Formula; Case; Functional; Remark; Work function after adsorption [eV]
O-precovered Ru(0001) (0.25 ML, hcp sites, 2×2); intact adsorbed Hf(MeCp)2Me(OMe), adsorbed at a surface density of 0.57 × 10¹⁴ per cm²; r2SCAN on r2SCAN+rVV10 geometries; at best metastable, as a reacted form is lower; 4.04
clean Cu(100) surface; intact adsorbed EtSH, adsorbed at a surface density of 0.99 × 10¹⁴ per cm²; r2SCAN on r2SCAN+rVV10 geometries; -; 3.49
TiN(100) (clean surface); intact adsorbed NH, adsorbed at a surface density of 0.86 × 10¹⁴ per cm²; r2SCAN on r2SCAN+rVV10 geometries; a bond of the surface opens; 3.14